Relaxed structures from a DFT study of these cases:
- tricarbonyl(trimethylenemethane)ruthenium adsorbed on a full inhibitor layer of benzenethiol (bound by PhSH → C6H5S* + ½ H2; 1.9 per nm²) on bare Ru(0001)
- the reaction Ru(tmm)(CO)3 → Ru(tmm)(CO)2* + CO* (Ru(tmm)(CO)3 = tricarbonyl(trimethylenemethane)ruthenium) at a full inhibitor layer of benzenethiol (bound by PhSH → C6H5S* + ½ H2; 1.9 per nm²) on bare Ru(0001)
- the reaction [C6H5S]* + Ru(tmm)(CO)3 → [C6H5S]Ru(tmm)(CO)2* + CO (Ru(tmm)(CO)3 = tricarbonyl(trimethylenemethane)ruthenium) at a full inhibitor layer of benzenethiol (bound by PhSH → C6H5S* + ½ H2; 1.9 per nm²) on bare Ru(0001)
- the reaction Ru(tmm)(CO)3 → C7H5O3Ru* + H* (by C-H scission; Ru(tmm)(CO)3 = tricarbonyl(trimethylenemethane)ruthenium) at a full inhibitor layer of benzenethiol (bound by PhSH → C6H5S* + ½ H2; 1.9 per nm²) on bare Ru(0001)
- tricarbonyl(trimethylenemethane)ruthenium adsorbed on a full inhibitor layer of benzenethiol (bound by PhSH → C6H5S* + ½ H2; 1.9 per nm²), less one molecule per cell, on bare Ru(0001)
- the reaction Ru(tmm)(CO)3 → Ru(tmm)(CO)2* + CO* (Ru(tmm)(CO)3 = tricarbonyl(trimethylenemethane)ruthenium) at a full inhibitor layer of benzenethiol (bound by PhSH → C6H5S* + ½ H2; 1.9 per nm²), less one molecule per cell, on bare Ru(0001)

They can include metastable forms and reference structures, such as a clean host or a free molecule. Learned potentials proposed many of the starting structures, and made any amorphous part.

A slab (C25H21O3Ru101S3), relaxed in r2SCAN+rVV10 with the first 50 atoms held:
153
Lattice="13.485 0 0 -6.7425 11.6784 0 0 0 27.5" pbc="T T F"
Ru 0 1.557 6
Ru 2.697 1.557 6
Ru 5.394 1.557 6
Ru 8.091 1.557 6
Ru 10.788 1.557 6
Ru -1.349 3.893 6
Ru 1.348 3.893 6
Ru 4.045 3.893 6
Ru 6.742 3.893 6
Ru 9.439 3.893 6
Ru -2.697 6.229 6
Ru 0 6.229 6
Ru 2.697 6.229 6
Ru 5.394 6.229 6
Ru 8.091 6.229 6
Ru -4.046 8.564 6
Ru -1.349 8.564 6
Ru 1.348 8.564 6
Ru 4.045 8.564 6
Ru 6.742 8.564 6
Ru -5.394 10.9 6
Ru -2.697 10.9 6
Ru 0 10.9 6
Ru 2.697 10.9 6
Ru 5.394 10.9 6
Ru 1.348 0.779 8.126
Ru 4.045 0.779 8.126
Ru 6.742 0.779 8.126
Ru 9.439 0.779 8.126
Ru 12.136 0.779 8.126
Ru 0 3.114 8.126
Ru 2.697 3.114 8.126
Ru 5.394 3.114 8.126
Ru 8.091 3.114 8.126
Ru 10.788 3.114 8.126
Ru -1.349 5.45 8.126
Ru 1.348 5.45 8.126
Ru 4.045 5.45 8.126
Ru 6.742 5.45 8.126
Ru 9.439 5.45 8.126
Ru -2.697 7.786 8.126
Ru 0 7.786 8.126
Ru 2.697 7.786 8.126
Ru 5.394 7.786 8.126
Ru 8.091 7.786 8.126
Ru -4.046 10.121 8.126
Ru -1.349 10.121 8.126
Ru 1.348 10.121 8.126
Ru 4.045 10.121 8.126
Ru 6.742 10.121 8.126
Ru -0.014 1.569 10.239
Ru 2.71 1.564 10.215
Ru 8.091 1.561 10.249
Ru 10.795 1.568 10.245
Ru 9.445 3.886 10.231
Ru -2.684 6.237 10.229
Ru 0.005 6.224 10.25
Ru 2.69 6.201 10.226
Ru 8.076 6.239 10.237
Ru -1.355 8.576 10.241
Ru 1.329 8.572 10.223
Ru 4.067 8.578 10.241
Ru -5.394 10.88 10.227
Ru 0.008 10.911 10.239
Ru 2.698 10.886 10.234
Ru 5.401 1.569 10.262
Ru -1.352 3.887 10.269
Ru 1.352 3.897 10.26
Ru 4.054 3.88 10.25
Ru 6.753 3.892 10.271
Ru 5.403 6.234 10.267
Ru -4.045 8.558 10.255
Ru 6.737 8.56 10.252
Ru -2.7 10.91 10.266
Ru 5.389 10.911 10.266
Ru 1.345 0.77 12.227
Ru 2.697 7.796 12.236
Ru 6.75 0.753 12.285
Ru 2.696 3.14 12.339
Ru 5.416 3.114 12.295
Ru 10.812 3.093 12.302
Ru -0.041 3.163 12.314
Ru -1.32 5.422 12.276
Ru 9.513 5.439 12.313
Ru 4.072 5.464 12.312
Ru -2.739 7.804 12.339
Ru -0.068 7.791 12.339
Ru 5.362 7.763 12.345
Ru 8.125 7.841 12.308
Ru -4.02 10.124 12.299
Ru -1.347 10.133 12.273
Ru 4.06 10.108 12.29
Ru 6.691 10.136 12.344
Ru 9.444 0.739 12.389
Ru 4.091 0.786 12.373
Ru 12.159 0.758 12.368
Ru 8.108 3.082 12.385
Ru 6.731 5.445 12.429
Ru 1.334 5.496 12.364
Ru 1.309 10.09 12.352
C 9.286 0.581 14.223
C 1.295 0.701 14.307
C 1.362 2.138 14.331
S 4.324 6.737 14.304
C 2.673 7.419 14.338
S -4.045 7.746 14.326
C 2.499 8.833 14.35
S 6.462 11.507 14.344
C -4.221 11.62 14.3
C 9.74 4.944 14.432
C 8.858 6.054 14.354
C 1.531 6.499 14.393
C 3.788 0.597 14.515
C 3.834 2.023 14.489
C 2.627 2.814 14.481
C 7.766 3.399 14.537
C 9.173 3.609 14.466
C 6.887 4.555 14.546
C 7.42 5.867 14.488
C 0.221 7.125 14.488
C 0.055 8.534 14.479
C 1.192 9.444 14.45
H 0.448 2.683 14.592
H 3.372 9.442 14.59
H -4.298 10.557 14.562
H 4.745 2.503 14.835
H 9.83 2.824 14.819
H -2.727 5.073 14.786
H -0.602 6.514 14.847
H -0.897 8.926 14.828
H 6.854 6.694 14.901
H 4.606 0.036 14.953
H 7.407 2.477 14.98
H 2.654 3.782 14.966
H 5.889 4.44 14.956
H 1.671 5.582 14.966
H 1.109 10.343 15.051
O 9.152 0.529 15.377
H -5.451 9.488 16.504
C 11.877 1.438 16.698
O 11.453 2.511 16.695
Ru 5.91 11.4 16.726
H 2.014 0.201 16.77
C 4.307 10.41 16.8
O 3.375 9.793 17.08
C 7.273 9.679 17.252
C 1.207 0.323 17.482
H 6.759 8.807 17.638
H 1.213 1.244 18.052
C -6.107 10.837 18.078
C 6.215 11.113 18.875
H 5.651 10.283 19.284
H 12.928 0.352 19.45

A slab (C24H21O2Ru101S3), relaxed in r2SCAN+rVV10 with the first 50 atoms held:
151
Lattice="13.485 0 0 -6.7425 11.6784 0 0 0 27.5" pbc="T T F"
Ru 0 1.557 6
Ru 2.697 1.557 6
Ru 5.394 1.557 6
Ru 8.091 1.557 6
Ru 10.788 1.557 6
Ru -1.349 3.893 6
Ru 1.348 3.893 6
Ru 4.045 3.893 6
Ru 6.742 3.893 6
Ru 9.439 3.893 6
Ru -2.697 6.229 6
Ru 0 6.229 6
Ru 2.697 6.229 6
Ru 5.394 6.229 6
Ru 8.091 6.229 6
Ru -4.046 8.564 6
Ru -1.349 8.564 6
Ru 1.348 8.564 6
Ru 4.045 8.564 6
Ru 6.742 8.564 6
Ru -5.394 10.9 6
Ru -2.697 10.9 6
Ru 0 10.9 6
Ru 2.697 10.9 6
Ru 5.394 10.9 6
Ru 1.348 0.779 8.126
Ru 4.045 0.779 8.126
Ru 6.742 0.779 8.126
Ru 9.439 0.779 8.126
Ru 12.136 0.779 8.126
Ru 0 3.114 8.126
Ru 2.697 3.114 8.126
Ru 5.394 3.114 8.126
Ru 8.091 3.114 8.126
Ru 10.788 3.114 8.126
Ru -1.349 5.45 8.126
Ru 1.348 5.45 8.126
Ru 4.045 5.45 8.126
Ru 6.742 5.45 8.126
Ru 9.439 5.45 8.126
Ru -2.697 7.786 8.126
Ru 0 7.786 8.126
Ru 2.697 7.786 8.126
Ru 5.394 7.786 8.126
Ru 8.091 7.786 8.126
Ru -4.046 10.121 8.126
Ru -1.349 10.121 8.126
Ru 1.348 10.121 8.126
Ru 4.045 10.121 8.126
Ru 6.742 10.121 8.126
Ru -0.013 1.57 10.229
Ru 2.713 1.564 10.217
Ru 10.786 1.564 10.25
Ru 9.441 3.893 10.23
Ru -2.683 6.236 10.228
Ru 2.695 6.206 10.225
Ru 8.076 6.236 10.238
Ru 1.335 8.569 10.214
Ru 4.061 8.577 10.239
Ru -5.393 10.881 10.233
Ru -0.005 10.902 10.246
Ru 5.403 1.572 10.257
Ru 8.095 1.555 10.252
Ru -1.353 3.886 10.264
Ru 1.353 3.886 10.267
Ru 4.059 3.884 10.252
Ru 6.752 3.889 10.267
Ru 0.007 6.233 10.264
Ru 5.403 6.231 10.271
Ru -4.041 8.557 10.262
Ru -1.344 8.574 10.252
Ru 6.737 8.56 10.253
Ru -2.694 10.905 10.274
Ru 2.704 10.897 10.261
Ru 5.395 10.904 10.268
Ru 1.342 0.772 12.239
Ru 2.694 7.781 12.24
Ru 6.767 0.765 12.282
Ru 9.443 0.77 12.279
Ru 2.697 3.138 12.343
Ru 5.415 3.117 12.295
Ru 10.809 3.088 12.295
Ru -0.047 3.163 12.311
Ru -1.326 5.431 12.274
Ru 1.328 5.43 12.312
Ru 9.503 5.432 12.316
Ru 4.062 5.475 12.326
Ru 5.372 7.76 12.339
Ru 8.128 7.838 12.314
Ru -4.021 10.121 12.303
Ru -1.346 10.136 12.294
Ru 1.346 10.142 12.344
Ru 4.044 10.139 12.308
Ru 6.691 10.133 12.345
Ru 12.128 0.749 12.364
Ru 4.092 0.779 12.377
Ru 8.12 3.052 12.41
Ru 6.728 5.436 12.432
Ru -2.733 7.79 12.354
Ru -0.037 7.774 12.361
C 1.259 0.718 14.33
C 1.323 2.154 14.322
S 4.282 6.826 14.291
C 1.472 6.957 14.327
S -4.048 7.663 14.336
C 2.708 7.699 14.346
S 6.416 11.536 14.306
C -4.258 11.641 14.331
C 9.717 4.834 14.425
C 8.856 5.965 14.363
C 2.65 9.136 14.354
C 3.751 0.626 14.521
C 3.79 2.053 14.498
C 2.582 2.84 14.484
C 7.704 3.332 14.537
C 9.119 3.501 14.458
C 6.85 4.508 14.544
C 7.412 5.808 14.491
C 0.206 7.621 14.508
C 0.174 9.048 14.475
C 1.389 9.823 14.488
H 0.405 2.703 14.563
H 1.521 5.885 14.563
H 3.563 9.681 14.62
H -4.325 10.576 14.581
H 4.699 2.535 14.843
H 9.742 2.687 14.815
H -2.748 4.947 14.777
H -0.746 9.538 14.79
H 6.862 6.641 14.91
H -0.628 7.073 14.932
H 4.57 0.076 14.969
H 7.324 2.417 14.979
H 2.596 3.809 14.97
H 5.85 4.417 14.957
H 1.38 10.798 14.957
H 5.922 8.735 15.851
O 9.458 0.622 16.081
C 10.556 0.286 16.231
H -5.507 9.871 16.561
Ru 5.588 11.465 16.564
C 5.395 9.224 16.665
H 4.4 8.855 16.882
C -0.618 1.543 16.994
O -0.299 2.608 17.296
C 7.412 10.373 17.338
C 6.15 9.828 17.714
H -5.502 10.931 18.07
C 5.378 10.654 18.601
H 4.369 10.349 18.847
H 5.895 11.23 19.359

A slab (C19H16O3Ru101S2), relaxed in r2SCAN+rVV10 with the first 50 atoms held:
141
Lattice="13.485 0 0 -6.7425 11.6784 0 0 0 25" pbc="T T F"
Ru 0 1.557 6
Ru 2.697 1.557 6
Ru 5.394 1.557 6
Ru 8.091 1.557 6
Ru 10.788 1.557 6
Ru -1.349 3.893 6
Ru 1.348 3.893 6
Ru 4.045 3.893 6
Ru 6.742 3.893 6
Ru 9.439 3.893 6
Ru -2.697 6.229 6
Ru 0 6.229 6
Ru 2.697 6.229 6
Ru 5.394 6.229 6
Ru 8.091 6.229 6
Ru -4.046 8.564 6
Ru -1.349 8.564 6
Ru 1.348 8.564 6
Ru 4.045 8.564 6
Ru 6.742 8.564 6
Ru -5.394 10.9 6
Ru -2.697 10.9 6
Ru 0 10.9 6
Ru 2.697 10.9 6
Ru 5.394 10.9 6
Ru 1.348 0.779 8.126
Ru 4.045 0.779 8.126
Ru 6.742 0.779 8.126
Ru 9.439 0.779 8.126
Ru 12.136 0.779 8.126
Ru 0 3.114 8.126
Ru 2.697 3.114 8.126
Ru 5.394 3.114 8.126
Ru 8.091 3.114 8.126
Ru 10.788 3.114 8.126
Ru -1.349 5.45 8.126
Ru 1.348 5.45 8.126
Ru 4.045 5.45 8.126
Ru 6.742 5.45 8.126
Ru 9.439 5.45 8.126
Ru -2.697 7.786 8.126
Ru 0 7.786 8.126
Ru 2.697 7.786 8.126
Ru 5.394 7.786 8.126
Ru 8.091 7.786 8.126
Ru -4.046 10.121 8.126
Ru -1.349 10.121 8.126
Ru 1.348 10.121 8.126
Ru 4.045 10.121 8.126
Ru 6.742 10.121 8.126
Ru 8.101 1.533 10.224
Ru -0.025 1.569 10.232
Ru 2.708 1.561 10.22
Ru 4.053 3.883 10.248
Ru 9.453 3.899 10.212
Ru -2.69 6.24 10.234
Ru 2.691 6.206 10.229
Ru 8.086 6.221 10.245
Ru 1.332 8.572 10.217
Ru 4.064 8.576 10.232
Ru -5.391 10.883 10.231
Ru 5.398 1.564 10.256
Ru 10.772 1.572 10.252
Ru -1.374 3.879 10.273
Ru 1.352 3.895 10.268
Ru 6.73 3.896 10.251
Ru 0.004 6.234 10.275
Ru 5.401 6.228 10.264
Ru -4.046 8.565 10.26
Ru -1.347 8.57 10.253
Ru 6.751 8.564 10.255
Ru -2.7 10.9 10.271
Ru -0.011 10.898 10.252
Ru 2.703 10.898 10.266
Ru 5.402 10.902 10.27
Ru 1.344 0.778 12.243
Ru 2.706 7.78 12.248
Ru 6.765 0.763 12.309
Ru 9.475 0.796 12.281
Ru 0 3.143 12.281
Ru 2.705 3.136 12.346
Ru 5.38 3.137 12.296
Ru 8.074 3.072 12.306
Ru -1.36 5.422 12.326
Ru 1.347 5.436 12.309
Ru 4.087 5.474 12.344
Ru 9.449 5.455 12.32
Ru -2.698 7.808 12.285
Ru 5.379 7.763 12.327
Ru 8.096 7.829 12.319
Ru -4.006 10.08 12.311
Ru -1.365 10.103 12.294
Ru 1.352 10.144 12.334
Ru 4.043 10.136 12.311
Ru 6.705 10.147 12.347
Ru 12.125 0.74 12.363
Ru 4.079 0.76 12.353
Ru 10.805 3.166 12.425
Ru 6.734 5.41 12.431
Ru -0.024 7.777 12.358
C 8.07 6.165 13.807
C 7.597 2.435 14.099
C 1.35 0.707 14.344
C -1.954 3.995 14.319
H -1.414 4.993 14.309
S 4.368 6.829 14.301
C 1.542 7.053 14.336
C 2.805 7.745 14.347
C 2.802 9.184 14.324
S 6.498 11.521 14.304
C -4.157 11.644 14.326
C 1.415 2.143 14.363
O 8.074 7.276 14.397
C 3.85 0.643 14.502
C 3.882 2.073 14.479
C 2.667 2.84 14.498
C 0.3 7.775 14.503
C 0.334 9.208 14.494
C 1.571 9.928 14.484
O 7.108 1.422 14.567
H 0.512 2.685 14.634
Ru 8.432 4.239 14.632
H 1.549 5.984 14.581
H 3.744 9.692 14.571
H -4.206 10.573 14.566
H -1.212 3.271 14.663
H 4.795 2.566 14.804
H -0.56 9.737 14.816
H 4.691 0.106 14.923
H 1.605 10.923 14.913
H 2.685 3.819 14.962
H -0.542 7.273 14.966
H 10.042 1.985 15.409
C 10.481 4.099 15.366
H -3.175 6.262 15.4
C 9.787 2.95 15.838
C 9.951 5.334 15.831
C 7.194 4.443 16.016
O 6.384 4.573 16.823
H 9.582 5.399 16.847
H 9.415 2.938 16.855

A slab (C19H16O3Ru101S2), relaxed in r2SCAN+rVV10 with the first 50 atoms held:
141
Lattice="13.485 0 0 -6.7425 11.6784 0 0 0 25" pbc="T T F"
Ru 0 1.557 6
Ru 2.697 1.557 6
Ru 5.394 1.557 6
Ru 8.091 1.557 6
Ru 10.788 1.557 6
Ru -1.349 3.893 6
Ru 1.348 3.893 6
Ru 4.045 3.893 6
Ru 6.742 3.893 6
Ru 9.439 3.893 6
Ru -2.697 6.229 6
Ru 0 6.229 6
Ru 2.697 6.229 6
Ru 5.394 6.229 6
Ru 8.091 6.229 6
Ru -4.046 8.564 6
Ru -1.349 8.564 6
Ru 1.348 8.564 6
Ru 4.045 8.564 6
Ru 6.742 8.564 6
Ru -5.394 10.9 6
Ru -2.697 10.9 6
Ru 0 10.9 6
Ru 2.697 10.9 6
Ru 5.394 10.9 6
Ru 1.348 0.779 8.126
Ru 4.045 0.779 8.126
Ru 6.742 0.779 8.126
Ru 9.439 0.779 8.126
Ru 12.136 0.779 8.126
Ru 0 3.114 8.126
Ru 2.697 3.114 8.126
Ru 5.394 3.114 8.126
Ru 8.091 3.114 8.126
Ru 10.788 3.114 8.126
Ru -1.349 5.45 8.126
Ru 1.348 5.45 8.126
Ru 4.045 5.45 8.126
Ru 6.742 5.45 8.126
Ru 9.439 5.45 8.126
Ru -2.697 7.786 8.126
Ru 0 7.786 8.126
Ru 2.697 7.786 8.126
Ru 5.394 7.786 8.126
Ru 8.091 7.786 8.126
Ru -4.046 10.121 8.126
Ru -1.349 10.121 8.126
Ru 1.348 10.121 8.126
Ru 4.045 10.121 8.126
Ru 6.742 10.121 8.126
Ru 8.091 1.547 10.241
Ru -0.018 1.568 10.244
Ru 2.712 1.566 10.222
Ru 10.778 1.561 10.246
Ru 4.054 3.888 10.242
Ru -2.703 6.217 10.193
Ru 2.697 6.198 10.229
Ru 5.383 6.226 10.221
Ru -4.053 8.563 10.242
Ru 1.333 8.573 10.239
Ru 4.068 8.583 10.231
Ru 6.752 8.563 10.226
Ru -5.391 10.888 10.24
Ru 2.707 10.911 10.239
Ru 5.398 1.56 10.25
Ru -1.355 3.894 10.259
Ru 1.35 3.879 10.265
Ru 6.745 3.894 10.267
Ru 9.455 3.907 10.265
Ru -0.014 6.238 10.258
Ru 8.106 6.222 10.268
Ru -1.33 8.548 10.254
Ru -2.704 10.903 10.259
Ru -0.016 10.903 10.263
Ru 5.389 10.893 10.258
Ru 1.342 0.777 12.251
Ru 4.07 0.775 12.348
Ru 6.757 0.808 12.288
Ru 9.445 0.816 12.288
Ru -0.032 3.111 12.3
Ru 5.425 3.103 12.292
Ru 8.096 3.061 12.341
Ru 10.81 3.088 12.306
Ru 1.37 5.431 12.282
Ru 6.759 5.426 12.337
Ru 2.704 7.736 12.258
Ru 5.452 7.729 12.299
Ru -2.728 7.805 12.327
Ru 8.096 7.822 12.293
Ru -4.073 10.091 12.284
Ru -1.356 10.126 12.316
Ru 6.73 10.121 12.339
Ru 1.331 10.175 12.345
Ru 12.122 0.747 12.353
Ru 2.712 3.139 12.354
Ru -1.317 5.422 12.42
Ru 9.417 5.426 12.444
Ru 4.097 5.479 12.351
Ru 0.066 7.828 12.37
Ru 4.013 10.091 12.373
C 8.096 4.741 13.813
C -2.266 8.394 14.172
C 2.528 0.049 14.347
C 1.262 2.174 14.345
S 4.647 6.768 14.31
C 3.285 7.939 14.336
S 6.449 11.493 14.289
C 1.266 0.736 14.357
C -0.829 5.446 14.373
C 1.953 7.447 14.388
C 3.584 9.371 14.422
C 3.769 0.772 14.495
C 3.732 2.209 14.488
C 2.489 2.918 14.504
C 0.816 8.334 14.465
C 1.1 9.765 14.49
C 2.443 10.252 14.491
H 0.325 2.685 14.592
Ru -2.559 6.475 14.583
H -4.214 10.66 14.586
H 1.807 6.403 14.656
O -1.962 9.466 14.655
H 4.627 2.743 14.802
H 2.614 11.27 14.83
H 4.612 0.265 14.946
H 2.442 3.906 14.946
O 7.79 4.519 14.945
H 0.335 10.416 14.896
H 4.485 9.661 14.959
O 0.046 5.048 15.081
H -0.026 7.988 15.053
H 8.409 6.553 15.873
H 9.645 4.398 16.027
C 9.348 7.059 16.053
C 10.544 4.966 16.213
H -4.179 8.13 16.218
H -2.047 4.418 16.487
C -3.044 6.329 16.613
C -1.808 7.032 16.627
H -1.809 8.103 16.788
H -0.902 6.497 16.886
